{"formula": "VAl2Cl8", "sg": "C2/c", "case": "neutral He interstitial, 44-atom cell", "xc": "M06-SX", "computed largest gap near EF [eV]": 5.172, "computed gap between the highest occupied and lowest unoccupied levels [eV]": 5.172, "net spin magnetic moment per cell [μB]": 12, "maximum atom-resolved spin moment [μB]": 2.716}
{"formula": "YAu2In", "sg": "P63/mmc", "case": "(10-10) surface, 12.2 Å film", "xc": "r2SCAN", "mean nearest-neighbour distance [angstrom]": 2.835, "distance between the top and bottom atomic planes of the slab [angstrom]": 10.70, "smallest interatomic separation [angstrom]": 2.724}
{"formula": "Cs1 Cu1 Np1 S3", "sg": "Cmcm", "case": "Ni(Cu) defect, 1 in 6", "xc": "PBEsol", "remark": "doubtful", "D(E) averaged from about 0.4 eV below to about 0.4 eV above EF [states/eV per atom]": 0.984, "degree of spin polarisation around EF [%]": 99.07, "net spin magnetic moment per cell [μB]": 17, "maximum atom-resolved spin moment [μB]": 2.901}
{"formula": "O2 Si1", "sg": "C2/m", "case": "As(Si) defect (site 1 of 3), 1 in 12", "xc": "AM05", "net spin magnetic moment per cell [μB]": 1, "maximum atom-resolved spin moment [μB]": 0.327}
{"formula": "Cu5 Pt1", "sg": "P2/m", "xc": "MEAM (force field)", "lowest Γ-point phonon frequency excluding acoustic modes (imaginary reported as negative) [cm^-1]": 73.22}
{"formula": "In1 Pt2 Ti2", "sg": "P4/mbm", "case": "(100) face, 7.4 Å film", "xc": "HSE06", "computed Eg [eV]": 0.00}
{"formula": "Ag1 Au2 Zn1", "sg": "P4/mmm", "xc": "HSE06", "remark": "doubtful: it includes the strain energy of another functional's geometry", "E_form [eV per atom]": -0.17}
{"formula": "Al2 Ge1 Mg3 O8", "sg": "Cm", "case": "V(O)[0] defect (site 3 of 8), 28-atom cell", "xc": "PBEsol", "computed largest gap near EF [eV]": 2.825, "computed gap between the highest occupied and lowest unoccupied levels [eV]": 2.825}
{"formula": "Mo2 Pd1 Pt7 W2", "sg": "Pmm2", "xc": "PBEsol", "E_form [eV per atom]": -0.36}
{"formula": "La2 Sr1", "sg": "I4/mmm", "xc": "r2SCAN+SOC", "E_form [eV per atom]": 0.07}
{"formula": "Ba1 F6 Mo1", "sg": "R3̄m", "case": "(112̄0) face, 7.5 Å film", "xc": "HSE06", "computed Eg [eV]": 2.40}
{"formula": "Ba1 Se3 Si1", "sg": "C2/m", "case": "(001) face, 5.3 Å film", "xc": "r2SCAN", "surface energy σ [J/m2]": 0.15}
{"formula": "YNbAsO", "sg": "P4/nmm", "xc": "r2SCAN", "D(E) averaged from about 0.4 eV below to about 0.4 eV above EF [states/eV per atom]": 0.417}
{"formula": "MgZnO2", "sg": "Pmc21", "case": "N substituting for O (next to 3 Mg and 1 Zn), 1 in 16", "xc": "r2SCAN", "lattice parameter a [angstrom]": 3.281, "lattice parameter b [angstrom]": 11.32, "lattice parameter c [angstrom]": 5.122, "average bond length at the dopant site (4 nearest neighbors) [angstrom]": 2.023, "relative change in volume per atom [%]": 0.669}
{"formula": "Mn2 Rh3 Si1", "sg": "Cmmm", "xc": "MACE-MPA-0 (machine-learned potential)", "volume [Å³ per atom]": 13.8}
{"formula": "Al2 Hf1 Sc4", "sg": "R3̄m", "case": "(0001) face, 21.8 Å film", "xc": "LDA (VWN)", "D(E) averaged from about 0.2 eV below to about 0.2 eV above EF [states/eV per atom]": 1.284}
{"formula": "B1 Nb2 Ru6", "sg": "Fm3̄m", "xc": "r2SCAN", "volume [Å³ per atom]": 13.7}
{"formula": "Mg1 Zn2 Zr1", "case": "film with its surfaces parallel to the (110) planes, about 12 Å thick, with Li for the outermost Mg", "xc": "LDA", "vacuum work function [eV]": 3.76}
{"formula": "wurtzite InAs", "xc": "GFN1-xTB (tight binding)", "B0 [GPa]": 53, "measured": "InAs (F-43m): bulk modulus 58.4 GPa"}
{"formula": "Al2 Ga3 N1 P4", "case": "film with its surfaces parallel to the (010) planes, about 8 Å thick (on the ordered crystal's own axes), with Sb for the outermost P", "xc": "SG4", "E_vac − E_VBM [eV]": 4.73}
{"formula": "Al1 Mn1 Si1", "sg": "P4/nmm", "case": "(100) face, 9.5 Å film", "xc": "PBEsol", "mean nearest-neighbour distance [angstrom]": 2.404, "distance between the top and bottom atomic planes of the slab [angstrom]": 7.653, "smallest interatomic separation [angstrom]": 2.350}
{"formula": "FeCo8Ni", "sg": "Pm", "case": "Zn substituting for Fe, 1 in 4", "xc": "GAM", "remark": "doubtful: it includes the strain energy of another functional's geometry", "energy of substitution [eV]": 0.02}
{"formula": "Au2 Mo1 Pd2", "sg": "P3̄m1", "case": "(101̄0) face, 4.8 Å film", "xc": "BLYP", "D(E) averaged from about 0.2 eV below to about 0.2 eV above EF [states/eV per atom]": 0.550}
{"formula": "As2 B4 P1 Sb1", "sg": "R3m", "case": "(112̄0) face, 5.1 Å film", "xc": "HISS+SOC", "remark": "doubtful: it includes the strain energy of another functional's geometry", "surface energy σ [J/m2]": 1.61}